We ran LAK on r²SCAN geometries on a Zn atom (bonded to 4 O; to 5 O without the defect; 3.76 Å from the defect) at an O vacancy holding one H (charge -1; as H on metal; the missing O was bonded to 1 Ga and 3 Zn; nearest metals Zn at 1.3 Å, Ga at 1.7 Å, Zn at 2.0 Å, Zn at 2.1 Å and Zn at 3.2 Å) in amorphous Ga-Zn oxide (Ga:Zn = 1:2) (remark: such values missed their lab check; a learned potential made the glass; it may ionize in a larger cell; metals trap two of the electrons, and in HSE06 such forms are almost never as stable as charge +1) and found that its ⁶⁷Zn NQCC (C_Q) is -33.3 MHz.
We ran PBEsol on HSE06 geometries on a defect pair of a tin substitutional on gallium and interstitial hydrogen in GaN (charge +1, spin 1/2, about Cs symmetry, nucleus: Ga with 4 N at 1.93 to 1.95 Å, 3.27 Å from the atom with the most spin, mean of 2 alike) (remark: this charge is never the stable one) and found that its nuclear quadrupole coupling constant (NQCC) of gallium-69 is 8.50 MHz and its net spin within the atom's Voronoi cell is 0.008 electrons.
When one N2 molecule in amorphous Ga2O3 (at one cell's bottleneck, in a ring of 5 Ga and 5 O atoms, centred 1.44 Å from the nearest atom of the undisturbed glass, closest contact N to Ga 2.26 Å) is calculated with PBE0-D3(BJ) on r²SCAN+rVV10 geometries (remark: not checked against measurements; a learned potential made the glass; bonds of the glass change; for the intact gas, which may also react with the glass; a lower path may be missing), the permeation barrier (highest point on the lowest-barrier path through the glass, relative to the free gas) is 3.97 eV and the migration energy Em (deepest site to the peak of the lowest-barrier path across the glass) is 2.96 eV.
We ran r²SCAN with HSE06 band edges on a carbon substitutional on strontium in Aurivillius-phase SrBi2Ta2O9 in Cmc2_1 (using elemental reference phases for the atomic chemical potentials) (remark: not checked against measurements) and found that its defect formation energy E^f for a mid-gap Fermi level is 6.17 eV and its q minimizing the formation energy E_f(q) at EF = Eg/2 above the VBM is 2 e.
We ran hybrid DFT (HSE06) on a defect pair of interstitial hydrogen and interstitial oxygen in zinc-blende SiGe (alloy with ordered site occupancy, spin-only moment 0 μ_B at charge state +1, 1 μ_B at charge state 0, higher-energy metastable configuration at charge state +1) (remark: one charge is never the lowest (negative U); other motions may carry the capture; the carrier moves to other atoms on the way, and a lower barrier may exist; such barriers missed their lab check, and real ones can be far lower) and found that its nonradiative electron capture barrier in the Marcus approximation, charge state +1 before capture is 0.06 eV.
When the reaction Ru(dmpd)2* → Ru(CH3C(CH)CHC(CH2)CH3)(dmpd)* + H* on Ru(0001) precovered with 7.5 O per nm² (1.59 nm² cell, dmpd: 2,4-dimethylpentadienyl) is calculated with harmonic transition-state theory on RPBE//rev-vdW-DF2 (remark: any barrier to entering the layer is left out; may be too fast, as any rise to the separated fragments isn't counted), the log10 of the reactive sticking probability at 300 °C, assuming no blocking by the layer is -21.0.
When the reaction O-H* + O-SiH(NMe2)2* → (O)2SiH(NMe2)* + HNMe2 (later ligand exchange; following O-H* + SiH(NMe2)3 → O-SiH(NMe2)2* + HNMe2; the grafted Si is bonded to one O of the surface) on α-phase Al2O3(0001) surface after hydroxylation, with an areal density of bridging OH of 15.3 nm⁻² (in-plane supercell area 1.37 nm²) is calculated with ωB97M-V//r²SCAN+rVV10 (remark: not checked against measurements), the overall reaction energy to separated products, best site found is 0.20 eV.
When an ordered monolayer of the amine C10H6F17N (R-NH2 → RNH2*, R = 1H,1H,2H,2H-perfluorodecyl) on clean (100) facet of TiN is calculated with r²SCAN+rVV10 on rev-vdW-DF2 geometries (remark: this kind of calculation missed its lab check), the surface density that minimises the energy per adsorbed molecule (2.8, 3.2 and 3.74 compared) is 3.20 molecules/nm².